When BaSc2HfO6 [P4/mmm] is calculated with DFT-PBEsol (remark: doubtful), the hole mass (harmonic mean over directions) is 0.992 m_e.

We ran DFT-PBEsol on ZnTiBr6 [R-3] and found that its hole mass (harmonic mean over directions) is 0.590 m_e.

When KLaTi₂O₆ [P4/mmm, No. 123] is calculated with WC (remark: doubtful), the hole mass (harmonic mean over directions) is 1.377 m_e.

We ran DFT-PBEsol on Ta2O5 [Pmmn] (+1.5% uniaxial strain along [010]) and found that its hole mass (harmonic mean over directions) is 2.218 m_e, its energy relative to the unstrained cell is 2.380 meV/atom and its uniaxial stress, positive in tension is 3.884 GPa.